Calculated properties

When Y₃RuI₃ (space group #11) is calculated with Meep, on r2SCAN, the WGP extinction ratio at 365 nm is 16.3 dB and the WGP transmittance at 365 nm is 70 %.
When V₃GeN (space group #63) is calculated with Meep, on r2SCAN, the WGP extinction ratio at 365 nm is 27.2 dB and the WGP transmittance at 365 nm is 65 %.
We ran Meep, on r2SCAN on Gd₃Ni₆Si₂ (space group #229) and found that its WGP extinction ratio at 365 nm is 26.8 dB and its WGP transmittance at 365 nm is 66 %.
We ran Meep, on r2SCAN+U with the gap of HSE06 on Ni₂V₄O₉ (space group #1) and found that its WGP extinction ratio at 365 nm is 2.4 dB and its WGP transmittance at 365 nm is 90 %.
We ran Meep, on r2SCAN on Ti₂V (space group #139) and found that its WGP extinction ratio at 365 nm is 39.7 dB and its WGP transmittance at 365 nm is 64 %.
We ran Meep, on r2SCAN on Zr₅CSb₃ (space group #193) and found that its WGP extinction ratio at 365 nm is 29.2 dB and its WGP transmittance at 365 nm is 65 %.
We ran Meep, on r2SCAN on Nd2Pd3Pb5 (space group Cmc21) and found that its WGP extinction ratio at 365 nm is 26.4 dB and its WGP transmittance at 365 nm is 67 %.
We ran Meep, on r2SCAN on AlZr₄N₃ (space group #194) and found that its WGP extinction ratio at 365 nm is 16.8 dB and its WGP transmittance at 365 nm is 61 %.